DFT results

Formula, Case, Method, Overall energy barrier without zero-point correction [eV]
O out-diffusion at the Rh(110) surface, "O_sub → O_ads at 1.6 atoms nm⁻², minimum-energy sites, subsurface site taken within the first 2.15 Å", BEEF-vdW on rescaled rev-vdW-DF2 geometries, 0.51